{"formula": "BaCr2S4", "sg": "Pmmn", "xc": "r²SCAN", "stiffness matrix element C11 [GPa]": 115, "stiffness matrix element C12 [GPa]": 30.6, "stiffness matrix element C13 [GPa]": 39.6, "stiffness matrix element C22 [GPa]": 118, "stiffness matrix element C23 [GPa]": 32.8, "stiffness matrix element C33 [GPa]": 118}
{"formula": "CaLa2MoO6", "sg": "P21/c", "xc": "r2SCAN+U", "shortest Mo–O bond length [Å]": 2.03, "shortest Ca–O bond length [Å]": 2.26, "shortest La–O bond length [Å]": 2.37}
{"formula": "CuSnIrS4", "sg": "Imma", "xc": "r²SCAN", "stiffness matrix element C11 [GPa]": 157, "stiffness matrix element C12 [GPa]": 51.5, "stiffness matrix element C13 [GPa]": 65.7, "stiffness matrix element C22 [GPa]": 184, "stiffness matrix element C23 [GPa]": 69.1, "stiffness matrix element C33 [GPa]": 150}
{"formula": "Ag5AuSe4", "sg": "C2/m", "xc": "r²SCAN", "lightness (L*)": 63, "CIELAB a* (+ red, − green)": 9, "colour coordinate b*": -1, "CIELAB chroma C*": 9}
{"formula": "BiSnMoO6", "sg": "P42nm", "xc": "r2SCAN+U", "stiffness matrix element C11 [GPa]": 223, "stiffness matrix element C12 [GPa]": 160, "stiffness matrix element C13 [GPa]": 121, "stiffness matrix element C33 [GPa]": 313, "stiffness matrix element C44 [GPa]": 57.1, "stiffness matrix element C66 [GPa]": 162}
{"formula": "C13H10I2N2O", "sg": "C2/c", "xc": "r2SCAN+rVV10", "electron effective mass me* at 29° from the (001) normal [m_0]": 1.2, "effective electron mass in the b direction [m_0]": 3.1, "effective mass of electrons at an angle of 11° to [10−1] [m_0]": 3.9}
{"formula": "In2TaCl6", "sg": "I4/mmm", "xc": "r2SCAN+rVV10", "cell volume per atom [Å^3/atom]": 26.3}
{"formula": "CaRh4Sn6", "sg": "I-42m", "xc": "r²SCAN", "intensity reflection coefficient at 450 nm [%]": 53, "intensity reflection coefficient at 550 nm [%]": 52, "intensity reflection coefficient at 633 nm [%]": 49, "intensity reflection coefficient at 650 nm [%]": 49}
{"formula": "RuO2F2", "sg": "P41212", "xc": "r²SCAN", "shortest Ru–O bond length [Å]": 1.83, "shortest Ru–F bond length [Å]": 1.87}
{"formula": "Cu-MOF-74 (C8H2Cu2O6)", "xc": "r2SCAN+rVV10", "electron DOS effective mass [m_0]": 8.2, "CB effective density of states at room temperature [cm^-3]": 5.9e+20, "energy separation to the next conduction band of the same spin [eV]": 0.04, "valence-band hole effective mass [m_0]": 2.1, "density-of-states mass md* for holes [m_0]": 2.2, "effective valence band density of states (300 K) [cm^-3]": 8e+19}
{"formula": "RuRhZnSi", "sg": "F-43m", "xc": "r²SCAN", "imaginary part of the dielectric constant due to interband transitions at 0.5 eV": 21, "imaginary part of the dielectric constant due to interband transitions at 0.75 eV": 13, "imaginary part of the dielectric constant due to interband transitions at 1 eV": 10, "imaginary part of the dielectric constant due to interband transitions at 1.25 eV": 9.6, "imaginary part of the dielectric constant due to interband transitions at 1.5 eV": 9.0, "imaginary part of the dielectric constant due to interband transitions at 2 eV": 12}
{"formula": "C30H22Co2N4O10", "sg": "P-1", "xc": "r2SCAN+rVV10", "spin splitting between the valence band edges [eV]": 0.29, "spin splitting between the conduction band edges [eV]": 0.13}
{"formula": "MgSi", "sg": "P-1", "xc": "r²SCAN", "imaginary part of the dielectric constant due to interband transitions at 3 eV": 28, "imaginary part of the dielectric constant due to interband transitions at 5 eV": 6.9}
{"formula": "Ti2Mn2CoRhGe2", "sg": "P-4m2", "xc": "r²SCAN", "shortest Co–Ge bond length [Å]": 2.51, "shortest Mn–Ge bond length [Å]": 2.51, "shortest Ti–Mn bond length [Å]": 2.52, "shortest Ti–Rh bond length [Å]": 2.55}
{"formula": "Pt3Si", "sg": "P4/mbm", "xc": "r²SCAN", "shortest Pt–Si bond length [Å]": 2.42}
{"formula": "FrSb2", "sg": "C2/m", "case": "121Sb Mössbauer resonance", "xc": "r2SCAN+rVV10", "site-averaged isomer shift δIS (rel. to InSb) [mm/s]": -1.16}